Calculations on chalcopyrite CuGaS2 in I-42d with HSE06 yield a net magnetization of 0.00 μB/atom.

Calculations on defect chalcopyrite cadmium gallium selenide in No. 82 with r2SCAN+rVV10 yield a net magnetization of 0.00 μB/atom.